compound	symmetry	functional	rigidity modulus [GPa]	Young's modulus [GPa]
Zr₃Te	P4₂/n	r2SCAN	42	113
SrCa₂SnTe₄	Pmm2	r2SCAN	23	57